First-principles data

AsBa2La3S2Se2 (space group I4/mmm); r²SCAN; V/N 30.3 Å³ per atom
BeGe2N4Zn (space group I-4); DD-RSH-CAM with spin-orbit coupling; calculated VBM–CBM gap 4.27 eV
ordered Mg0.25Hg0.75S(001) surface (space group I-42m); r²SCAN; VBM depth below vacuum 6.05 eV
C5Sc2Zr3 (space group R-3m); r²SCAN; calculated density 5.42 g/cm^3; ΔE vs. competing phases 107 meV/atom; energy of cohesion 7.05 eV per atom; electronic DOS g(E_F) 0.43 per eV per atom